half-Heusler HfIrSb (space group #216) by r2SCAN+rVV10 → total (electronic + ionic) dielectric constant 20
CsTaF6 (space group Pa-3) by DFT-r2SCAN → total (electronic + ionic) dielectric constant 7